Computed values

1. F-terminated monoclinic HfO2(001) (7.6 bridging F/nm²), Ti atom (bonded to 4 Cl, and to O of the surface) of intact adsorbed TiCl4, coverage = 0.95/nm2: r2SCAN ΔSCF on r2SCAN+rVV10 geometries (remark: its lab check passed, but had no case like this; one of several forms of this termination; the surface is metastable, as it has a lower form; its calibration, in a metal, may not carry over; less sure, as electrons probably drifted into a level that the hole pulls down; less sure for a transition metal in a compound) E_B(Ti 2p3/2) (adsorbate-free surface E_vac = 0, calibrated to one experimental line) 463.99 eV
2. reaction Ru(dmpd)2(g) + 3 HCHO(g) → Ru(s) + 2 CH3CCH(g) + 4 C2H2(g) + 3 CO(g) + 6 H2(g), dmpd: 2,4-dimethylpentadienyl: RPBE//rev-vdW-DF2 (remark: this method missed its lab check, putting depositions too far uphill) reaction energy without zero-point or thermal corrections 12.89 eV, Gibbs free energy change at 200 °C for gaseous reactants and products each at 1 bar 3.34 eV, Gibbs free energy change at 300 °C for gaseous reactants and products each at 1 bar 1.69 eV, Gibbs free energy change at 400 °C for gaseous reactants and products each at 1 bar 0.03 eV
3. amorphous Ga-Zn oxide (Ga:Zn = 1:1), O atom (bonded to 2 Ga and 1 Zn; 2.88 Å from the defect) at an O vacancy holding one H (charge +1; as H on metal; the missing O was bonded to 2 Ga and 1 Zn; nearest metals Zn at 1.9 Å, Ga at 2.0 Å, Ga at 3.1 Å, Zn at 3.3 Å and Zn at 3.5 Å): LAK on r2SCAN geometries (remark: such values missed their lab check; a learned potential made the glass; the sign means little, as η is near 1) electric quadrupole coupling constant C_Q of the O-17 nucleus -3.11 MHz
4. hafnium zirconate [Pc], Sc_Hf-H_i, total magnetic moment 0 μB for q = 0 and 1 μB for q = -1: HISS (remark: one charge is never the lowest (negative U); the host also self-traps holes; such values missed their lab check) vertical optical emission energy, defect to valence band, charge -1 before capture 5.01 eV
5. CH3C(CH)NH2(ads) → CH3C(C)NH2(ads) + H(ads) on the Pt(111) surface: RPBE//rev-vdW-DF2 (remark: not checked against measurements) ΔE_r (each adsorbed species calculated separately) -0.56 eV
6. Si2H6/C54-TiSi2(111) (Si termination, I precoverage 5.9 nm⁻²), supercell area of 1.36 nm²: optB88-vdW//rev-vdW-DF2 (remark: the same calculation in rev-vdW-DF2 missed its lab check on clean surfaces; an adsorbed state may be short-lived; the layer has a lower arrangement that the search missed; it binds differently on the clean surface) ΔΔE_ads vs. clean surface (positive = weaker binding) 0.01 eV
7. amorphous indium gallium oxide with an atomic In:Ga ratio of 2:1, O atom (bonded to 2 In and 1 Ga at 1.80 to 2.23 Å), defect-free, melt-quenched sample 4: HSE06 on r2SCAN geometries (remark: such values missed their lab check; a learned potential made the glass) electric quadrupole coupling constant C_Q of the O-17 nucleus -5.28 MHz
8. clean rhodium (111) surface, ordered monolayer of the phosphonic acid C6H6F9O3P (R-PO(OH)2 → RPO3H* + ½ H2, R = 1H,1H,2H,2H-perfluorohexyl): r2SCAN+rVV10 on rev-vdW-DF2 geometries (remark: not checked against measurements; a small difference, which magnifies errors) incremental reaction energy per added molecule (2.30 → 2.68 nm⁻², negative if exothermic) -3.1 eV, incremental reaction energy per added molecule (2.68 → 3.22 nm⁻², negative if exothermic) -3.0 eV
9. diamond cubic Si [Fd-3m], Ge on Si's site next to interstitial C, net spin 0 μB at charge 0 and 1 μB at charge -1: DFT (r2SCAN) (remark: such barriers missed their lab check, and real ones can be far lower) classical barrier for electron capture at charge state 0 (configuration-coordinate diagram) 0.00 eV
10. cuprite (red copper oxide), Cl_O-Cl_O, minimum-energy configuration at every charge state: hybrid DFT (HSE06) (remark: not checked against measurements) Ω_rel for q = -1 with E_F at the valence-band maximum -2.7 Å³, trace of the relaxation volume tensor for q = -1, E_F at the CBM -6.5 Å³
11. polar o-HfO2 with 6.25% of the cations replaced by In and 1.56% of the O sites left vacant as compensation, (001) film with ε_xx = ε_yy = 0% in the film plane, one Hf30In2O63 SQS supercell, homogeneous reversal, former spacer layers carrying the polarization afterwards and former polar layers acting as spacers: DFT (LDA) (remark: the same calculation in r2SCAN+rVV10 missed its lab check; real films switch at far lower fields) homogeneous-switching coercive field from the path's steepest slope, forward 15.0 MV/cm, ideal coercive field from the steepest point of the switching energy profile, backward 14.2 MV/cm
12. (2×2)-O_fcc/Ir(111) at θ_O = 0.25, Cl atom (bonded to Mo, and to Ir of the surface; one of 2 alike) of intact adsorbed MoCl5, coverage = 0.98/nm2: r2SCAN+rVV10 (remark: may be in another magnetic state; at best metastable, as a reacted form is lower; a bond of the surface opens) Cl–Mo bond length 2.60 Å, Cl–Ir(surf) bond length 2.36 Å, z coordinate relative to the highest non-hydrogen atom of the slab without adsorbate 1.2 Å
13. amorphous indium gallium oxide with an atomic In:Ga ratio of 1:2, O atom (bonded to 1 In and 2 Ga; 2.97 Å from the defect) at an O vacancy holding one H (charge -1; as H on metal; the missing O was bonded to 2 In and 1 Ga; nearest metals In at 1.6 Å, Ga at 1.8 Å, In at 2.5 Å, Ga at 3.1 Å and Ga at 3.3 Å): DFT (r2SCAN) (remark: not checked against measurements; a learned potential made the glass; metals trap two of the electrons, and in HSE06 such forms are almost never as stable as charge +1; without the cell's charged background, about 0.2 eV higher per unit of positive charge; with the core hole its sign may differ) initial-state ΔBE(O 1s) vs. the O mean in the defect-free film 0.17 eV, initial-state O 1s core-level binding energy shift relative to the same atom in the defect-free structure -0.14 eV
14. Mg at the Σ7 (321)[-111] symmetric tilt grain boundary in bcc Mo, substituting for Mo, 2.69 solute atoms per nm²: r2SCAN + Landauer transport (remark: this method missed its lab check on pure metals' clean boundaries; may not be converged) solute-induced increase in specific grain boundary resistance 0.201 fΩ m², specific resistance 0.967 fΩ m², average probability of electron reflection 53.5 %, area-normalised Landauer conductance, G/A 0.5535 ×10¹⁵ S/m²
15. hafnium(IV) silicate [I4_1/amd], antimony diffusing interstitially, path: the lowest for long-range travel along one line, charge -1: hybrid DFT (HSE06) (remark: a rival form or path lies close; not checked against measurements) pressure derivative of the migration barrier, dE_m/dP 0.7 Å³, strain derivative of the migration barrier for biaxial strain in the (001) plane (tensile positive) -152 meV/%, strain derivative of the migration barrier for uniaxial stress along [100] (tensile strain positive) -72 meV/%
16. reaction Al(CH3CH(CH2)CH3)2(iPr-amd)* → Al(CH3CH(CH2)CH3)2* + iPr-amd* on Al-terminated Ni2Al3(10-11), iPr-amd: N,N'-diisopropylacetamidinate: harmonic transition-state theory on rev-vdW-DF2 (remark: this method missed its lab check on barriers; the barrier may be far too high, as the path may not begin at the reactant's lowest pose) lg(k_fwd/s⁻¹) at 200 °C 7.1, lg(k_fwd/s⁻¹) at 300 °C 8.3, lg(k_fwd/s⁻¹) at 400 °C 9.2, 300 °C reverse rate constant per site at unit coverages, log10(k/s⁻¹) -0.7, log₁₀ of the surface reaction probability per collision from the gas phase at 300 °C -0.1
17. 4H-carborundum, Ga_Si-P_C, 4H polytype, charge 0, on the C site with 4 Si at 1.89 Å and the Si site with 4 C at 1.89 to 1.90 Å, atom: Ga with 3 C at 1.96 to 1.97 Å and 1 P at 2.20 Å, part of the defect: PBEsol ΔSCF on r2SCAN geometries (remark: such values missed their lab check, which had only other elements) Ga 2p XPS chemical shift vs. Ga on the Si site (q = -1) 0.58 eV
18. free-standing 8-cation-layer (10-10) slab of hexagonal P-3m1 La2O3, 3.9 x 3.9 x 6.1 Å reference cell for hkl, uncovered surfaces: r2SCAN on r2SCAN+rVV10 geometries (remark: not checked against measurements) γ_surf (mean of both faces) 1.43 J/m², energy above bulk hexagonal (P-3m1) 267.1 meV per cation, unsigned vacuum potential jump ΔV_vac between opposite faces 0.04 eV
19. alpha-quartz silicon(IV) oxide [P3_221], P_Si-S_O, charge 0, spin 1/2, about C1 symmetry, nucleus: O with 1 P at 1.63 Å and 1 Si at 1.64 Å, 1.63 Å from the atom with the most spin: r2SCAN on HSE06 geometries (remark: this charge is never the stable one; in a test radical the isotropic part was over 25% off the all-electron value) Fermi contact hyperfine coupling a_iso of ¹⁷O -98.2 MHz, axial component of the ¹⁷O hyperfine tensor, (A∥ − A_iso)/2 -26.7 MHz
20. α-quartz GeO2 [P3121], Al on Ge's site, charge +1, spin 1, about C2 symmetry, nucleus: O with 1 Al at 1.84 Å and 1 Ge at 1.86 Å, with the most spin, mean of 2 alike: PBEsol on HSE06 geometries Fermi contact hyperfine coupling a_iso of ¹⁷O -10.1 MHz, axial component of the ¹⁷O hyperfine tensor, (A∥ − A_iso)/2 -42.1 MHz, quadrupolar coupling constant χ of oxygen-17 -7.04 MHz, site spin magnetisation (Voronoi-cell integration) 0.582 electrons
21. amorphous Ga-Zn oxide (Ga:Zn = 1:5), Zn atom (bonded to 4 O; 2.42 Å from the defect) at interstitial H (charge -1; as a hydroxyl; nearest metals Zn at 2.4 Å, Zn at 2.4 Å, Zn at 2.5 Å, Ga at 2.6 Å and Zn at 2.8 Å): DFT (r2SCAN) (remark: such values missed their lab check; a learned potential made the glass; metals trap two of the electrons, and in HSE06 such forms are almost never as stable as charge +1) C_Q(⁶⁷Zn) 18.8 MHz, EFG asymmetry parameter η 0.44
22. anatase TiO2 with 1 B for Ti and 1 F for O in 16 formula units, lowest arrangement found, stress-free: DFT (PBEsol) (remark: the same calculation in r2SCAN+rVV10 missed its lab check; the rutile cell can't hold a distortion that may lower it; these methods wrongly put other TiO2 phases below rutile) total energy with respect to the rutile phase -29.2 meV per formula unit
23. otherwise clean Ge(001)-2×1, reaction F* + H* → HF(g) (recombinative desorption) at facing atoms of two dimer rows (Ge-F and Ge-H), 2.56 nm² cell: rev-vdW-DF2//r2SCAN+rVV10 (remark: not checked against measurements) reaction energy including product desorption 0.98 eV, reaction energy with products still adsorbed 0.71 eV, desorption energy of the gas-phase product 0.27 eV
24. rhombohedral LaAlO3 [R-3c], S migration by the vacancy mechanism, path: the lowest for long-range travel, on O's site, paired with a vacancy of O, charge +2: DFT (r2SCAN) (remark: rough, as the host's stress is far from linear; a rival form or path lies close; an unconfirmed saddle; not checked against measurements) lowest principal value of the elastic dipole difference, saddle point minus orientation-averaged ground state (positive = expansive) -13.0 eV, second-largest eigenvalue of the migration dipole tensor P_sad − ⟨P_gs⟩, ground state averaged over its orientations, positive sign for dilation 7.7 eV, max. principal value of the migration dipole tensor, transition state minus orientational average of the ground state (> 0 for expansion) 13.5 eV
25. interstitial H near the Ge(111)/GeO2 interface, 2.9 Å into the Ge from interface 1, bonded to 1 Ge at charge +1, bonded to 1 Ge at charge -1: DFT (r2SCAN) (remark: one site in one model; shallow levels aren't counted; its depth differs with its charge) stable charge state at the Ge VBM 1 e, stable charge state at the Ge CBM -1 e
26. amorphous In-Ga-Zn-O (In:Ga:Zn = 1:3:2), O atom (bonded to 1 In, 2 Ga and 1 Zn; to 1 In, 1 Ga and 1 Zn without the defect; 3.64 Å from the defect) at an O vacancy (charge 0; the missing O was bonded to 2 Ga and 2 Zn; nearest metals Zn at 1.5 Å, Ga at 1.5 Å, Zn at 2.3 Å, Ga at 2.3 Å and Ga at 3.5 Å): HSE06 on r2SCAN geometries (remark: such values missed their lab check; a learned potential made the glass; the sign means little, as η is near 1) electric quadrupole coupling constant C_Q of the O-17 nucleus -3.21 MHz
27. transition state of the gas-phase protolysis Si(CH3)2(N(CH3)2)(OCH3) + CH3OH → Si(CH3)(N(CH3)2)(OCH3)2 + CH4, singlet-state reaction: ωB97X-D3(BJ) Si-C distance (breaking bond) 2.24 Å, Mayer bond order of the scissile silicon–carbon bond 0.69, H-O distance (breaking bond) 1.09 Å, Mayer bond order of the scissile hydrogen–oxygen bond 0.60, d(Si–O) of the forming bond 1.88 Å, Mayer bond order (MBO) of the Si–O bond being formed 0.61
28. β-Si3N4(0001) with 6.0 NH2 and 6.0 NH per nm², etch step (*N)2GeF2 + HF(g) → (*N)GeF3···*NH (HF adding across the Ge-N back bond; once the site has reacted with 1 HF; Ge in place of the reacting Si atom; the site also has a dative bond to *NH2), 1.50 nm² cell: transition-state theory on r2SCAN+rVV10 (remark: this method missed its lab check on barriers) log10 of the reaction rate per free site (s⁻¹) from the gas at 1 Torr and 250 °C 4.3, log10 of the reaction rate per free site (s⁻¹) from the gas at 1 Torr and 600 °C 3.3, base-10 logarithm of the forward rate constant in s⁻¹ at 25 °C, with the adsorbed state as the initial state 1.3, base-10 logarithm of the forward rate constant in s⁻¹ at 250 °C, with the adsorbed state as the initial state 6.0, base-10 logarithm of the forward rate constant in s⁻¹ at 600 °C, with the adsorbed state as the initial state 8.5
29. alpha-Al2O3 [R-3c], Nb on Al's site, charge 0, spin 1, about C3 symmetry, nucleus: Al with 6 O at 1.84 to 2.00 Å, 3.49 Å from the atom with the most spin, mean of 3 alike: r2SCAN on HSE06 geometries quadrupole coupling constant C_Q(²⁷Al) -4.78 MHz, site spin magnetisation (Voronoi-cell integration) 0.004 electrons
30. bare rutile TiO2(110), ordered monolayer of the amine C10H6F17N (R-NH2 → RNH2*, R = 1H,1H,2H,2H-perfluorodecyl), molecules packed at 3.49 per nm², 2 to a cell: optB88-vdW on rev-vdW-DF2 geometries (remark: not checked against measurements; sensitive to the slab's thickness) reaction energy per molecule relative to the uncoated surface and gas-phase molecules (negative = favorable) -2.39 eV
31. vapor-phase conversion of Ni(CH2CHCH2)2 and GeH4 into NiH(CH2CHCH2) and GeH3CH2CHCH2 by exchange of ligands: ωB97X-D3(BJ) length of the reacting Ni–C bond in the first reactant 1.97 Å, BO_Mayer(Ni–C) of the reacting bond in reactant 1 1.75, Hirshfeld stockholder charge of the first reactant's nickel atom 0.10 e, length of the germanium–hydrogen bond that reacts in the second reactant 1.53 Å, Mayer's bond order for the reacting germanium-hydrogen bond in the second-listed reactant 0.96, Hirshfeld charge on Ge in the second reactant 0.24 e
32. monoclinic zirconium(IV) oxide [P2_1/c], Ge_Zr-O_i, charge +1, spin 1/2, about C1 symmetry, nucleus: O with 1 O at 1.32 Å and 2 Zr at 2.21 to 2.84 Å, part of the defect and with the most spin: PBEsol on HSE06 geometries (remark: the sign means little, as η is near 1) quadrupolar coupling constant χ of oxygen-17 -14.1 MHz